boron and yttrium co-doped zinc blende AlN, 4.17 at.% B and 4.17 at.% Y on the cation sublattice, no applied stress, one SQS realization with cell contents Al44B2Y2N48 | PBEsol (remark: not checked against measurements) | total energy relative to the wurtzite structure: 51.6 meV per formula unit
amorphous TiSi2O6, reaction Si-O + NH3 → Si-NH2 + H-O of one molecule with one Si-O bond, at one 1.64 Å bond picked for a low transition state, with the attacked Si bonded to 4 O, and the leaving O to 1 Si and 1 Ti at an angle of 140° to the bond | r2SCAN on r2SCAN+rVV10 geometries (remark: barely checked against measurements; a learned potential made the glass; probably about 0.2 eV too low, to judge by coupled cluster on molecules; the search is unsure in glasses with a metal) | TS energy (relative to the isolated molecule and bare glass): 0.06 eV
gaseous AlCl2(NCO), name: dichloro(isocyanato)aluminium | binary-encounter-Bethe (BEB) theory on G0W0 levels//ωB97X-D3(BJ) (remark: not checked against measurements) | electron impact energy at maximum σ_ion: 76 eV
polar orthorhombic ZrO2 (space group Pca2_1) with 6.25% of the cations replaced by Mg and 12.5% by Nb, stress-free cell, one SQS of composition Zr26Nb4Mg2O64, uniform +P to -P reversal, polar ↔ spacer layers | r2SCAN+rVV10 (remark: the band's highest image may be no saddle; another path to the same state is lower) | V‡ per cation site: 35.70 Å^3 | theoretical E_gap (at the transition state): 3.84 eV